Calculated properties

RPA+ on HSE06's orbitals predicts that interstitial vanadium diffusion in diamond-cubic C (q=0, unpaired electrons: 1) has a ΔEm for three-dimensional migration of 2.02 eV.
r²SCAN predicts that a neutral V_{O} center in Hf₃GeO₈ [P4̄3m, No. 215] (in the oxygen-rich limit, 4e position at fractional coordinates 0.2, 0.2, 0.2) has a formation energy of 4.59 eV.
r²SCAN gives a (101̄0) slab of Sn₃AlZr₅ [P6₃/mcm, No. 193] (terminated by Sn over Zr) an electron work function of 4.28 eV.
r²SCAN gives a (001) slab of IrLaAs [I4₁md, No. 109] (terminated by half a plane of La over As) an electron work function of 2.40 eV.